The (C_{Al} + C_{Al}) complex in sapphire (aluminum oxide) (lowest-energy structure taken separately for each charge) was studied in HSEsol (remark: not checked against measurements), where its charge-state transition level (+3/+2) referenced to the VBM equals 0.21 eV, its pressure coefficient of the (+3/+2) transition level relative to the valence band maximum equals -15 meV/GPa and its pressure coefficient of the (+3/+2) transition level relative to the conduction band, as depth below the CBM equals 64 meV/GPa.
Within harmonic transition-state theory on optB88-vdW//rev-vdW-DF2, the surface reaction BH3_ads → BH2_ads + H_ads on single-crystal Mo(111) (remark: the same calculation in rev-vdW-DF2 missed its lab check on barriers) is found to have a log10 kf(200 °C) in s⁻¹ of 10.4, a log10 kf(300 °C) in s⁻¹ of 10.9, a log10 kf(400 °C) in s⁻¹ of 11.3, a log10(k_rev/s⁻¹) at 300 °C, per site at unit coverages of 8.1 and a reactive sticking coefficient at 300 °C (log10) of 0.0.
An O atom (bonded to 3 Ga; 3.44 Å from the defect) at interstitial H (charge -1; as a hydroxyl; nearest metals Ga at 2.4 Å, Ga at 2.6 Å, Ga at 2.6 Å, Ga at 2.8 Å and Zn at 2.8 Å) in non-crystalline Ga-Zn oxide of metal composition Ga:Zn = 5:1 was studied in HSE06 on r2SCAN geometries (remark: such values missed their lab check; a learned potential made the glass; it may ionize in a larger cell; metals trap two of the electrons, and in HSE06 such forms are almost never as stable as charge +1; includes a lasting rearrangement of the glass), where its nuclear quadrupole coupling constant C_Q of ¹⁷O equals 6.05 MHz.
Within rev-vdW-DF2, the cleavage of adsorbed BHOC(CF3)(CHC(CF3)(O)) into surface-bound hexafluoroacetylacetonate and BH on the (211) face of rhodium (hfac: hexafluoroacetylacetonate) (remark: further bonds break past the saddle) is found to have a B-O bond length in the transition state (breaking bond) of 2.14 Å, a magnitude of the imaginary frequency at the transition state in the rigid-slab approximation of 238 cm⁻¹, a Bader charge on the adsorbate in the transition state (net) of -0.83 e and a zero-point energy correction to the forward activation energy of -0.02 eV.
Within scalar-relativistic ωB97M-V, an isolated pair of neutral Mg and Te atoms (lowest electronic state found, classical scattering by the repulsive part of the potential, by centre-of-mass energy) (remark: not checked against measurements; the basis may hold a barely bound electron too tightly) is found to have a diffusion cross-section Q⁽¹⁾ at E = 3000 eV of 0.545 Å².
F on O's site in monoclinic HfO2 [P21/c] (threefold O site, charge +1, no free-carrier scattering, 1e20 defects/cm³, averaged over directions) was studied in HSE06 (partly with r2SCAN force constants) + T-matrix and Boltzmann transport (remark: the same calculation in r2SCAN missed its lab check on dopants that give free carriers; the defect's scattering is probably a little low; the host's anharmonic force constants fit less well than usual), where its reduction in lattice thermal conductivity at 300 K equals 4.0 % and its extra thermal resistivity at T = 300 K equals 3.2 m K/kW.
a peroxide defect formed by hole self-trapping (charge state +2) in amorphous In-Ga-Zn-O (In:Ga:Zn = 1:3:2) (on atoms within a few Å of an O site at the top of the valence band, originally bonded to Zn at 1.93 Å, Zn at 2.07 Å, In at 2.09 Å, Zn at 2.14 Å, Fermi level at the conduction band minimum, against the perfect film) was studied in HISS (remark: a learned potential made the glass; not checked against measurements, and a related check on crystals missed; one site in one model), where its defect formation energy E^f[X^q] for q = +2 equals 5.43 eV.
Within transition-state theory on ωB97M-V//r2SCAN+rVV10, MoO2Br2 adsorbed on a full inhibitor layer of (dimethylamino)trimethylsilane (bound by SiMe3(NMe2) + H* → SiC3H9* + C2H7N; 2.8 per nm²) on amorphous SiO2 with 4.1 OH per nm² (1.45 nm² cell, gas at 10 Pa) (remark: not checked against measurements; one patch of a glass that a learned potential made; the slab has a lower form; with estimated vibrations) is found to have a log10 θ_mol,eq (fractional, non-reactive) at 400 °C of -10.2.
The band of the Ge-O stretch of OH bonded to Ge (one mode per cell) at the reacting site after the step O-H* + Hf(NEtMe)4 → O-Hf(NEtMe)3* + HNEtMe on fully passivated Ge(100)-2×1 with one OH on each dimer atom along one side of the row and one H on each along the other (simulation cell of 1.3 nm²) was studied in r2SCAN+rVV10 (remark: the product may have lower forms), where its mean length of the bonds involved in the stretch equals 1.797 Å and its Cartesian force constant of the bonded pair projected onto the bond axis equals 18.7 eV/Å².
Within r2SCAN on r2SCAN+rVV10 geometries, a C atom (bonded to 3 H and Ga, and to Ru of the surface; one of 2 alike) of intact adsorbed GaMe3 on clean (110) surface of RuAl (surface coverage 1.00 nm⁻²) (remark: at best metastable, as a reacted form is lower) is found to have a ground-state q_Bader(C) of -0.41 e, a QTAIM charge of C in the presence of the core hole, including the hole's charge of -1.24 e, a number of electrons gained by the adsorbate on core-hole formation from Bader analysis, which overestimates the charge transfer of 0.55 and a spread of the C 1s initial-state shifts across like atoms (highest minus lowest) of 0.26 eV.
Within HSE06 on r2SCAN geometries, As-doped 3C-SiC (F-43m) with 6.25% of the Si sites substituted (3.0×10²¹ cm⁻³) (neutral dopants in a periodic supercell, undoped r2SCAN lattice parameters, without SOC) (remark: this method missed its lab check) is found to have a theoretical energy gap change due to doping, between the band edges of host character of -0.074 eV.
O vacancy in the vicinity of the a-InGaZnO4/a-HfO2 interface (a-InGaZnO4 side of interface 1, d = 2.4 Å) was studied in TASK (remark: one site in one model; one charge is only metastable; the glass itself may hold the carrier; includes a wider rearrangement of the stack; a lower structure may be missing; the same calculation in HSE06 missed its lab check), where its Et − Ev (+2/+1), a-InGaZnO4 equals 2.65 eV.
Within scalar-relativistic PBE0, an isolated pair of neutral Br and Re atoms (lowest electronic state found, relative to the separate atoms) (remark: not checked against measurements) is found to have an interaction energy at a separation of 0.35 Å of 8949.8 eV, an interaction energy at a separation of 0.4 Å of 6124.1 eV, an interaction energy at a separation of 0.45 Å of 4321.5 eV, an interaction energy at a separation of 0.5 Å of 3093.0 eV, an interaction energy at a separation of 0.6 Å of 1616.8 eV and an interaction energy at a separation of 0.7 Å of 905.7 eV.
Within RPBE-D3//r2SCAN+rVV10, AlMe2(OiPr) adsorbed on Si0.5Ge0.5(100), with OH on each dimer's Si and H on its Ge, on alternate sides of the row (undissociated, 0.82 molecules/nm²) (remark: not checked against measurements; one random arrangement of the alloy; counts from the monomer, though the vapour can be largely dimers; at best metastable, as a reacted form is lower in r2SCAN+rVV10) is found to have an energy of adsorption, negative when adsorption is favorable of -1.09 eV.
the cyclo[CH(CH2CH3)CH2CH2CH2CH2](a) → cyclo[C(CH2CH3)CH2CH2CH2CH2](a) + H(a) step on a CoSi2(111) slab with Si termination was studied in optB88-vdW//rev-vdW-DF2 (remark: the same calculation in rev-vdW-DF2 missed its lab check), where its forward barrier Ea,fwd, referenced to the adsorbed reactant equals 1.34 eV and its ETS relative to the gas-phase reactant equals 0.67 eV.
Within PBEsol ΔSCF on r2SCAN+rVV10 geometries, an N atom (bonded to 2 C and Si) of intact adsorbed SiH(NMe2)3 on amorphous InGaZnO4 with 6.9 OH per nm² (coverage 0.86 per nm²) (remark: not checked against measurements; one small patch, and a learned potential made the glass; the surface is metastable, as it has a lower form; at best metastable, as a reacted form is lower) is found to have a ΔBE(N 1s) vs. N bonded to 2 C and Si in SiH(NMe2)3(g) of -1.07 eV.
Within PBEsol + Boltzmann transport, AuCu3-type ScPd3 (remark: the same calculation in r2SCAN missed its lab check) is found to have an electron mean free path at 295 K, ρλ/ρph of 9.78 nm and a current-weighted electron mean free path at 295 K of 14.7 nm.
a 5-layer stack of BN in Ab Bc Cb Ba Ac stacking (sites lettered from the bottom, anions in capitals) was studied in HSE06 on r2SCAN+rVV10 geometries (remark: not checked against measurements), where its theoretical VBM–CBM gap equals 5.4 eV.
Within r2SCAN-D4//ωB97X-D3(BJ), an intermediate of the gas-phase ligand exchange TiI4 + AlH(CH3)2 → TiHI3 + Al(CH3)2I (singlet, with both the old and the new bonds) (remark: not checked against measurements) is found to have an enthalpy relative to the separated reactants at 298 K of -81.4 kJ mol⁻¹.
Within GGA-PBEsol, wurtzite GaN with Gd on 8.33% of the cation sites ((0001) film at +1% biaxial strain, one quasi-random Ga44Gd4N48 cell) (remark: not checked against measurements) is found to have a static relative permittivity εr normal to c at constant strain of 11.11 and an ε33^S (static) of 12.58.
The model's 9 O atoms bonded to two Zr and one Ti in the amorphous ZrO2 in a stack of TiN(001)/amorphous ZrO2/TiN(001) was studied in PBEsol on r2SCAN geometries (remark: atoms' shifts narrowly missed their lab check; one small model of the interface; the stack has a lower, rebuilt form; the shift's zero is unsure by a few tenths of an eV), where its mean O 1s initial-state CLS with respect to the average line position 3–5.5 Å from the metal in a-ZrO2 equals -0.11 eV, its minimum initial-state contribution to the O 1s binding-energy shift, measured from the mean line 3 to 5.5 Å into the amorphous ZrO2 from the metal equals -0.31 eV and its maximum initial-state ΔEB(O 1s) relative to the mean EB at 3–5.5 Å from the metal in amorphous ZrO2 equals 0.04 eV.
Within binary-encounter-Bethe (BEB) theory on Hartree-Fock orbitals with an ωB97M-V threshold, gaseous ScCl2Br (name: bromodichloroscandium) (remark: not checked against measurements; Hartree-Fock's electronic state may differ from DFT's) is found to have a total electron-impact ionization cross section at 12 eV of 0.149 Å², a total electron-impact ionization cross section at 15 eV of 1.86 Å², a total electron-impact ionization cross section at 20 eV of 5.39 Å², a total electron-impact ionization cross section at 30 eV of 9.51 Å², a total electron-impact ionization cross section at 50 eV of 12.5 Å² and a total electron-impact ionization cross section at 70 eV of 13.0 Å².
gaseous Si(NH2)(OMe)3⁺ (doublet, cation of: aminotrimethoxysilane) was studied in ωB97X-D3(BJ), where its lowest Hirshfeld spin population on any one OMe ligand equals 0.01 and its max Hirshfeld ρ_spin(OMe) over individual ligands equals 0.09.
Within r2SCAN+rVV10, Pca2₁ HfO2 with 3.12% Ta on cation sites and 1.56% N on anion sites (no applied stress, Hf31TaO63N quasirandom supercell (one configuration), homogeneous reversal via polar-spacer layer interchange) (remark: another path to the same state is lower) is found to have a saddle-point volume per cation site of 35.09 Å^3 and a theoretical VBM–CBM gap (at the transition state) of 4.4 eV.